Calculated properties

DFT (r2SCAN) predicts that AlAu2La2 (C2/m, No. 12) has a shear modulus of elasticity of 17.2 GPa, a tensile modulus of 47.8 GPa, a Poisson's ratio (μ) of 0.39, a mass density of 9.19 g/cm³, a bulk modulus of 70.2 GPa and an A^U of 1.0.